According to DFT (r2SCAN), the Σ9 (221) symmetric tilt boundary about [1-10] in fcc Al, with Ga on an Al site (coverage of 1 Ga per 0.48 nm² of grain boundary, loaded in tension perpendicular to the boundary at 0 K without Poisson contraction, 80-site bicrystal supercell with a smallest lateral dimension of 5.6 Å and boundaries separated by 14 Å, strain referenced to the pristine bicrystal's length) has a most-stretched Al–Al bond length at 0% strain of 2.85 Å and a maximum void radius under 0% tensile strain, atomic radii not subtracted of 2.2 Å.